First-principles data

[r²SCAN+D3(BJ)-ATM] ordered YAl0.5In0.5O3 (space group Cm) (remark: doubtful: it includes the strain energy of another functional's geometry): E_form = -3.2 eV per atom
[GGA-PBEsol] NiAg4Sn (space group C2/m), fixed PdAg4Sn cell: theoretical band-gap energy = 0.0 eV
[PET-OMat-S (machine-learned potential)] Ru2Ti2CN (space group Pm) (remark: without LO-TO splitting): highest Γ-point phonon frequency = 659 cm^-1
[HSE] ordered Cd0.4Zn0.6S0.4Te0.6 (space group R3m), 1 GPa (remark: without LO-TO splitting): highest Γ-point phonon frequency = 319 cm^-1
[mBEEF] AgPtSb (space group F-43m): theoretical band-gap energy = 0.0 eV
[PET-OMat-S (machine-learned potential)] Ba4NiZn (space group P4/mmm): E_form = 0.0 eV per atom
[GGA-PBEsol] VRh3 (space group Pm-3m), +1.5% uniaxial strain along [111] (remark: without LO-TO splitting): highest Γ-point phonon frequency = 242 cm^-1
[PET-OMat-S (machine-learned potential)] Fe2GaGe (space group Fm-3m) (remark: without LO-TO splitting): highest Γ-point phonon frequency = 233 cm^-1
[WC] ScY3Ag2 (space group P4/mmm): theoretical band-gap energy = 0.0 eV
[r²SCAN] ordered Ta0.5Nb0.5As0.5P0.5 (space group Imm2) (remark: doubtful): EPC constant λ = 0.049, electronic mean free path ℓ at 300 K = 44.43 nm
[GGA-PBEsol] ZnAl5 (space group P-1): incompressibility = 82 GPa
[r²SCAN] ordered Ta1.5Nb0.5Rh2In (space group Amm2): atomic volume = 17 Å^3/atom